Computed values

| crystal | symmetry | functional | reflectance dip wavelength [nm] | reflectance at the dip [%] |
|---|---|---|---|---|
| BaMgSb2 | I4/mmm | r2SCAN+rVV10 | 630 | 18 |
| La4SiTe2S | P2/m | r2SCAN+rVV10 | 580 | 25 |
| ZrTa14Nb | Cmmm | DFT (r2SCAN) | 540 | 35 |
| La2PtAg | P4/mmm | DFT (r2SCAN) | 720 | 41 |
| Sr3Zn3Ga2 | Cmcm | DFT (r2SCAN) | 440 | 48 |
| CaLaCo4B4 | P4/mmm | DFT (r2SCAN) | 410 | 36 |
| Sc8CP3S3 | R-3m | DFT (r2SCAN) | 650 | 19 |
| NiCuAl | P6_3/mmc | DFT (r2SCAN) | 600 | 45 |